Computed values

Within DFT-PBEsol, Sc4FeGa3 (P4/mmm) is found to have a density of electronic states g(E) within roughly 0.4 eV on either side of the Fermi level of 0.485 states/eV per atom. Within DFT-PBEsol, P(N) (site 4 of 5) in Hf8CN5 (P1) (site fraction 1/10) is found to have a density of electronic states g(E) within roughly 0.4 eV on either side of the Fermi level of 0.467 states/eV per atom. Fe(Ga) in Mn3GaN (Pm-3m) (site fraction 1/7) was studied in DFT-HSE06, where its density of electronic states g(E) within roughly 0.4 eV on either side of the Fermi level equals 0.270 states/eV per atom, its spin polarisation in the vicinity of the Fermi level equals -21.31 %, its total spin moment per cell equals 84.46 μB and its max. atomic spin moment ms equals 3.808 μB. Within DFT-r2SCAN, Hf(Y) (next to 5 P and 1 Se) in Y4P3Se (I4/mmm) (site fraction 1/16) is found to have a density of electronic states g(E) within roughly 0.4 eV on either side of the Fermi level of 0.244 states/eV per atom.